Simulation summary

Crystal & Space group & Case & Functional & Result \\
\hline
trigonal GeSSe & #156 & - & PET-MAD-S 1.6+D3(BJ) (machine-learned potential) & C44 8.40 GPa \\
rhombohedral ordered MnS₀.₈Se₀.₂ & #160 & - & MACE-MPA-0 (machine-learned potential) & C44 7.98 GPa; Poisson's ratio from the Hill-averaged bulk and shear moduli 0.365; longitudinal acoustic velocity (polycrystalline average) 3.576 km/s; transverse acoustic velocity v_T in polycrystalline form 1.648 km/s; θ_D^el 192.8 K \\
trigonal HfTaAlC & #164 & - & PET-OMat-S (machine-learned potential) & C44 112.6 GPa \\
rhombohedral Sr₂BN₂Cl & #166 & - & PET-OMAD-S (machine-learned potential) & C44 7.91 GPa; Poisson's ratio from the Hill-averaged bulk and shear moduli 0.360; longitudinal acoustic velocity (polycrystalline average) 4.503 km/s; transverse acoustic velocity v_T in polycrystalline form 2.103 km/s; θ_D^el 259.0 K \\
In2SbAs & P-4m2 & - & PBEsol & C44 28.32 GPa; Poisson's ratio from the Hill-averaged bulk and shear moduli 0.298; H_V (empirical estimate) 3.300 GPa; longitudinal acoustic velocity (polycrystalline average) 3.717 km/s; transverse acoustic velocity v_T in polycrystalline form 1.993 km/s; θ_D^el 208.4 K \\
tetragonal ordered CdS₀.₂Se₀.₈ & #119 & - & PET-OMAD-S (machine-learned potential) & C44 21.73 GPa; Poisson's ratio from the Hill-averaged bulk and shear moduli 0.371; longitudinal acoustic velocity (polycrystalline average) 3.634 km/s; transverse acoustic velocity v_T in polycrystalline form 1.648 km/s; θ_D^el 183.4 K \\
trigonal ordered Hf₀.₅Ti₀.₅S₀.₅Se₁.₅ & #156 & on the lattice of HfZrSSe3 & PBE+D3(BJ) & C44 10.54 GPa; Poisson's ratio from the Hill-averaged bulk and shear moduli 0.166 \\
trigonal Al₂NP & #164 & - & rVV10 & C44 28.52 GPa \\